With r²SCAN, we obtain for Li<sub>2</sub>AuSn in F-43m an imaginary part of the interband dielectric function at 3 eV of 9.8 and an imaginary part of the interband dielectric function at 5 eV of 7.4.
Calculations on CsYbGaTe<sub>3</sub> in Cmcm with r2SCAN+rVV10 yield a N(E<sub>F</sub>) of 0.70 per eV per atom.
Calculations on AlCrMoO<sub>6</sub> in P4<sub>2</sub>nm with r2SCAN+U shifted to the HSE06 gap yield a theoretical onset–gap separation (E<sub>onset</sub> − E<sub>gap</sub>) of 0.06 eV, a threshold energy for direct absorption of 10 per micrometer of 3.02 eV, an α<sub>dir</sub>(589 nm) of 0.00 per μm and a limiting efficiency of a 0.5-micrometre-thick solar cell based on the direct absorption spectrum of 15.4 %.
With r²SCAN, we obtain for Sc8CP3S4 in R-3m a width of the energy range where the principal components of Re ε differ in sign of 0.00 eV and a ⟨ε<sub>2</sub>^inter⟩ (800–2500 nm) of 2.9.
With r²SCAN, we obtain for RhIr<sub>4</sub> in I4/m a stiffness matrix element C<sub>11</sub> of 626 GPa, a stiffness matrix element C<sub>12</sub> of 213 GPa, a stiffness matrix element C<sub>13</sub> of 242 GPa, a stiffness matrix element C<sub>33</sub> of 598 GPa, a stiffness matrix element C<sub>44</sub> of 262 GPa and a stiffness matrix element C<sub>66</sub> of 229 GPa.
Calculations on CeZn<sub>5</sub> in P6/mmm with r²SCAN yield a formation energy from the elements of -0.32 eV/atom.
Calculations on Mo3Te2Se4 in P3m1 with HSE06 yield a theoretical band gap E<sub>g</sub> of 0.87 eV.
With r2SCAN+rVV10 shifted to the HSE06 gap, we obtain for GeSb4S7 in P21/m a theoretical onset–gap separation (E<sub>onset</sub> − E<sub>gap</sub>) of 0.20 eV, a threshold energy for direct absorption of 10 per micrometer of 2.37 eV, an α<sub>dir</sub>(589 nm) of 3.2 per μm and a limiting efficiency of a 0.5-micrometre-thick solar cell based on the direct absorption spectrum of 23.4 %.
With r²SCAN, we obtain for Ba<sub>3</sub>Pb(BO<sub>3</sub>)<sub>3</sub> in R-3 a theoretical direct gap E<sub>g</sub>,dir with spin-orbit coupling included of 2.08 eV.
With r²SCAN, we obtain for Ta<sub>2</sub>IrAl<sub>3</sub> in P6<sub>3</sub>/mmc a N(E<sub>F</sub>) including spin-orbit coupling of 0.50 per eV per atom and an atomisation energy per atom including spin-orbit effects of 6.02 eV/atom.
With r2SCAN+rVV10, we obtain for C18H15N5O in P-1 an electron DOS mass m<sub>de</sub> of 5.9 m_e, a N<sub>C</sub> (300 K) of 3.6e+20 cm^-3, an energy separation between the two lowest conduction bands of 0.01 eV, an effective mass of a hole (m*<sub>h</sub>) of 25 m_e, a m*<sub>DOS</sub>,h of 11 m_e and a N<sub>V</sub> (300 K) of 9e+20 cm^-3.
Calculations on CuScSnTeSe2 in Cmcm with r²SCAN yield a band center ε_4p − E<sub>VBM</sub> of occupied Se states of -3.44 eV.
Calculations on ZnNi4O5 in C2/m with r2SCAN+U yield a stiffness matrix element C<sub>44</sub> of 95.2 GPa, a stiffness matrix element C<sub>55</sub> of 102 GPa, a stiffness matrix element C<sub>66</sub> of 108 GPa, a stiffness matrix element C<sub>15</sub> of -3.0 GPa, a stiffness matrix element C<sub>25</sub> of -7.6 GPa and a stiffness matrix element C<sub>35</sub> of 13.1 GPa.
With r²SCAN, we obtain for La<sub>4</sub>SiO<sub>2</sub> in Cmcm an EFG V<sub>zz</sub> (Si) of -1.72 ×10²¹ V/m², a η of the EFG at Si of 0.70 and a η of the EFG at O of 0.62.
With r²SCAN, we obtain for Ra<sub>3</sub>Sc<sub>2</sub>UO<sub>9</sub> in P-3m1 a mean Bader effective charge Q<sub>B</sub> of Ra of 1.61 e, a mean Bader effective charge Q<sub>B</sub> of Sc of 2.08 e, a mean Bader effective charge Q<sub>B</sub> of U of 2.90 e and a mean Bader effective charge Q<sub>B</sub> of O of -1.32 e.
Calculations on Mg<sub>2</sub>HfPd<sub>9</sub> in P4/mmm with r²SCAN yield an imaginary part of the interband dielectric function at 3 eV of 11 and an imaginary part of the interband dielectric function at 5 eV of 6.7.